DFT results

monoclinic VCsP₂S₇ (space group #5); r²SCAN; electrons per atom (filled shells, Cs 5p) 6.0; band centre from the valence band top (filled shells, Cs 5p) -8.04 eV; electrons per atom (filled shells, V 3d) 3.6; band centre from the valence band top (filled shells, V 3d) -1.70 eV; electrons per atom (filled shells, P 3p) 2.8; electrons per atom (filled shells, S 3p) 4.6
monoclinic YTbO₂Te (space group #11); r²SCAN; mean Bader charge (Tb) 2.08 e; mean Bader charge (Y) 2.13 e; mean Bader charge (O) -1.42 e; mean Bader charge (Te) -1.36 e